## MgSnO2 (magnesium tin oxide) [No. 99], with the lattice vectors of CdSnO2
vdW-DF2 results
hole mass (harmonic mean over directions): 1.694 m_e